At the DFT-r2SCAN level, CuY₃GeS₇ (P6₃) (at 600 K) shows a median free path of the heat carriers of 21 nm, a median phonon group velocity (heat-carrying modes) of 2.8 km s⁻¹ and a median lifetime of heat-carrying phonons of 5.7 ps.